Computed values

Q: What does r2SCAN+rVV10 give for Si0.78La0.16B0.06OxNy glass (N/(N+O) = 0.44) (remark: a learned potential made the glass)?
A: The longitudinal wave velocity is 6.52 km/s and the transverse sound velocity v_t is 3.70 km/s.